Calculated properties

Ir adatom on C-covered Ir(111) (θ = 0.25 ML) by DFT-PBEsol (remark: not checked against measurements; the added element's arrangement is assumed) => lowest-barrier direction's hop activation energy 1.863 eV
single sulfur atom on the (100) face of gold by DFT-PBEsol (remark: the same calculation in r2SCAN+rVV10 missed its lab check on barriers) => lowest-barrier direction's hop activation energy 0.510 eV